{"formula": "PbSe", "case": "thin film exposing the (110) face, ca. 15 Å thick, outermost lead exchanged for cadmium", "xc": "LAK", "electron affinity [eV]": 4.5}
{"formula": "In2GaAl2Sb5", "sg": "Imm2", "case": "(100) surface, 6.8 Å film", "xc": "DFT (PBE)", "electron affinity [eV]": 4.5}
{"formula": "(0 1 0) orthorhombic Ta2O5 surface", "sg": "Cmmm, #65", "case": "film 19.7 angstroms in thickness", "xc": "DFT (PBEsol)", "electron affinity [eV]": 4.8, "observed": "Ta2O5 (phase not stated): electron affinity 3.3 eV"}
{"formula": "ordered Hf0.5Ti0.5O2", "case": "thin film exposing the (100) face, ca. 8 Å thick, outermost oxygen exchanged for sulfur", "xc": "DFT (r2SCAN)", "electron affinity [eV]": 4.4}
{"formula": "(11-20) rhombohedral ordered PbS0.5Se0.5 surface", "sg": "R-3m, #166", "case": "film 8.5 angstroms in thickness", "xc": "PW91", "electron affinity [eV]": 3.5}
{"formula": "(0 0 1) orthorhombic TiO2 surface", "sg": "Pnma, #62", "case": "film 9.1 angstroms in thickness", "xc": "LAK", "electron affinity [eV]": 3.9, "observed": "TiO2 (phase not stated): electron affinity 3.9 eV"}
{"formula": "(0 1 0) orthorhombic Al2GaP2As surface", "sg": "Imm2, #44", "case": "film 11.7 angstroms in thickness", "xc": "HSE06@PBE", "electron affinity [eV]": 4.0}
{"formula": "(11-20) rhombohedral Ga2CO surface", "sg": "R3m, #160", "case": "film 8.2 angstroms in thickness", "xc": "DFT (PBEsol)", "electron affinity [eV]": 4.9}
{"formula": "(0 0 1) monoclinic BiS2 surface", "sg": "C2/m, #12", "case": "film 4.4 angstroms in thickness", "xc": "TPSS", "electron affinity [eV]": 3.9}
{"formula": "(1 0 0) orthorhombic RbKS3 surface", "sg": "Cmc21, #36", "case": "film 14.7 angstroms in thickness", "xc": "DFT (r2SCAN)", "electron affinity [eV]": 3.1}
{"formula": "Hf3Zr2S10", "sg": "C2/m", "case": "sheet, 2 layers", "xc": "rev-vdW-DF2", "electron affinity [eV]": 5.5}
{"formula": "(0 1 0) monoclinic Be3Zn3S4Se2 surface", "sg": "Cm, #8", "case": "film 5.6 angstroms in thickness", "xc": "DFT (PBEsol)", "electron affinity [eV]": 3.7}
{"formula": "BiAsSeTe2", "case": "nanosheet", "xc": "HSEsol", "remark": "doubtful", "electron affinity [eV]": 4.9}
{"formula": "(0 1 0) orthorhombic In2AlN3 surface", "sg": "Imm2, #44", "case": "film 20.3 angstroms in thickness", "xc": "revTPSS", "electron affinity [eV]": 4.5}
{"formula": "(1 0 0) tetragonal CsPbBr3 surface", "sg": "I4/mcm, #140", "case": "film 11.9 angstroms in thickness", "xc": "DFT (LDA)", "electron affinity [eV]": 3.9}
{"formula": "(11-20) rhombohedral Ti2Pt2GeSi surface", "sg": "R3m, #160", "case": "film 10.4 angstroms in thickness", "xc": "AM05", "electron affinity [eV]": 3.7}
{"formula": "(11-20) rhombohedral KYS2 surface", "sg": "R-3m, #166", "case": "film 4.1 angstroms in thickness", "xc": "DFT (r2SCAN)", "electron affinity [eV]": 2.0}
{"formula": "(1 1 1) vacancy-ordered double perovskite Rb2SnBr6 surface", "case": "film 18.4 angstroms in thickness", "xc": "DFT (r2SCAN)", "electron affinity [eV]": 4.8}
{"formula": "(11-20) trigonal In2GaAsSb2 surface", "sg": "P3m1, #156", "case": "film 6.6 angstroms in thickness", "xc": "hybrid DFT (HSE06)", "electron affinity [eV]": 4.3}
{"formula": "(11-20) rhombohedral Mg2AsCl surface", "sg": "R3m, #160", "case": "film 4.4 angstroms in thickness", "xc": "RPBE", "electron affinity [eV]": 3.4}
{"formula": "(1 1 0) zinc-blende CdSe surface", "case": "film 8.6 angstroms in thickness", "xc": "HSE06@PBE", "electron affinity [eV]": 4.1, "observed": "CdSe (hexagonal, P63mc): electron affinity 4.95 eV"}
{"formula": "(1 0 0) monoclinic Sc5InN6 surface", "sg": "C2/m, #12", "case": "film 9.6 angstroms in thickness", "xc": "DFT (PBEsol)", "electron affinity [eV]": 2.9}
{"formula": "(11-20) trigonal Mg2PCl surface", "sg": "P3m1, #156", "case": "film 7.9 angstroms in thickness", "xc": "TPSS", "electron affinity [eV]": 3.2}
{"formula": "ZnSiO3", "sg": "C2/m", "case": "(100) surface, 11.8 Å film", "xc": "AM05", "electron affinity [eV]": 4.9}